Calculated properties

orthorhombic Hg4BeSe2Te3 (Imm2) was studied in DFT-PBEsol, where its computed band gap equals 0.00 eV.

Within LAK, MoPt2-type VPt2 ((001)-plane biaxial strain: +2%) is found to have a density of states within about 0.2 eV of the Fermi level of 0.692 states/eV per atom and a mean Fermi velocity of 4.656 10⁵ m/s.

Within DFT-PBEsol, A-type Y2O3 (P-3m1) (sheared by +1.8% between the [0001] and [11-20] axes) is found to have a static dielectric constant of 19.6. In experiments on unstrained Y2O3 (cubic, Ia-3), the static permittivity is 15.

tetragonal GaAlP2 (I-42d) ((001)-plane biaxial strain: +3%) was studied in MACE-MPA-0 (machine-learned potential), where its energy relative to the unstrained cell equals 13.00 meV/atom and its mean in-plane stress, positive in tension equals 3.283 GPa.

Within DFT-r2SCAN, monoclinic Cs4AuCuAs2 (C2/m) ([100] axis strained uniaxially by +0.75%) is found to have a longest distance from As to its first shell of neighbours of 2.507 Å and a mean transverse strain of -0.329 %.

Within DFT-r2SCAN, Ni2GaSb (P-6m2) (on the lattice of Ni2SnSb) is found to have a density of states within about 0.2 eV of the Fermi level of 0.558 states/eV per atom, a mean Fermi velocity of 6.254 10⁵ m/s, a Drude plasma energy (mean over directions) of 6.332 eV, a Drude plasma energy (in the basal plane) of 7.072 eV, a Drude plasma energy (along c) of 4.501 eV and a resistivity times mean free path, ρλ (mean over directions) of 9.041 10⁻¹⁶ Ω m².

Within r2SCAN+D3(BJ)-ATM, cubic BeZn3Te4 (P-43m) is found to have a highest zone-centre vibration of the computed cell of 420.0 cm⁻¹ and an energy of mixing from ZnTe and BeTe in the F-43m structure of 12.40 meV/atom.

Within DFT-PBEsol, orthorhombic NaSnH (Ama2) is found to have an elastic Debye temperature of 197.9 K.

Within SCAN+rVV10, rhombohedral GeC (R-3m) ((0001)-plane biaxial strain: -1%) is found to have a volume of 12.0 Å³/atom.

Within MS-B86bl, tetragonal Sr4SbPBr2 (I-4m2) is found to have a formation energy of -1.54 eV/atom.

orthorhombic Sn2Si2CGe3 (Amm2) was studied in HSE12, where its computed band gap equals 0.00 eV.

Within HSE12, RbPBr6 (C2/m) (on the lattice of RbPCl6) (remark: doubtful) is found to have a computed smallest direct gap of 2.004 eV.